Computed values

Formula	System	Theory	Remark	Result
HF₂⁻-mediated Si–O bond scission in the SiO₂ model cluster Si(OH)₂F-OSi(OH)₃ in water	+1 explicit H2O, [etchant] = 1 M, associative route	ωB97M-V/C-PCM//B3LYP-D4	this method missed its lab check; with so few waters the separated reactants lie too high, so the etchant seems too reactive	Gibbs energy change ΔG for forming the prereaction complex from the separated reactants at 25 °C -11.2 kJ mol⁻¹; ΔG‡(TS1) vs. separated reactants (Si–F formation, 25 °C) 13.0 kJ mol⁻¹; G(adduct intermediate) − G(separated reactants) at 25 °C -4.8 kJ mol⁻¹; ΔG(separated reactants → TS2) for Si–O bond cleavage with transfer of hydrogen at 25 °C 28.8 kJ mol⁻¹; relative free energy of the product complex (PC) at 25 °C, with the sum of the isolated reactants set to zero -20.5 kJ mol⁻¹
HBr attack on a Cd(OH)(H₂O)₂-SH cluster representing CdS with Cd–S bond rupture in aqueous medium	with 3 extra waters treated explicitly, 1 mol L⁻¹ preassembled etchant, metal first coordinates the incoming group	LC-ωPBE-D3(BJ)/SMD//B3LYP-D4	this method missed its lab check; includes the metal's uptake of water; the metal may hold too few waters	Gibbs energy change ΔG for forming the prereaction complex from the separated reactants at 25 °C -66.4 kJ mol⁻¹; ΔG‡(TS1) vs. separated reactants (Cd–Br formation, 25 °C) -61.1 kJ mol⁻¹; G(intermediate) − G(separated reactants) at 25 °C (bond intact, new non-aqua ligand on the metal) -88.0 kJ mol⁻¹; relative free energy of TS2 at 25 °C (Cd-S cleavage, separated reactants taken as zero) -31.7 kJ mol⁻¹; relative free energy of the product complex (PC) at 25 °C, with the sum of the isolated reactants set to zero -44.5 kJ mol⁻¹
H₃PO₄ attack on a Si(OH)₃-OSi(OH)₃ cluster representing SiO₂ with Si–O bond rupture in aqueous medium	3 added explicit waters, c(etchant) = 1 mol/L, along the associative path	PBE0-D3(BJ)/SMD//B3LYP-D4	this method missed its lab check	Gibbs energy change ΔG for forming the prereaction complex from the separated reactants at 25 °C -7.2 kJ mol⁻¹
Si-N bond scission by aqueous HF in SiF₃-N(SiH₃)₂ (a model cluster for Si3N4)	no additional explicit H2O molecules, 1 mol/L etchant, associative route	ωB97M-V/C-PCM//B3LYP-D4	this method missed its lab check	Gibbs energy change ΔG for forming the prereaction complex from the separated reactants at 25 °C 24.9 kJ mol⁻¹; free energy of TS1 (Si–F formation with H transfer) relative to the isolated reactants at 25 °C 99.4 kJ mol⁻¹; G(adduct intermediate) − G(separated reactants) at 25 °C -18.5 kJ mol⁻¹; relative free energy of TS2 at 25 °C (Si-N cleavage, separated reactants taken as zero) -13.9 kJ mol⁻¹; relative free energy of the product complex (PC) at 25 °C, with the sum of the isolated reactants set to zero -17.8 kJ mol⁻¹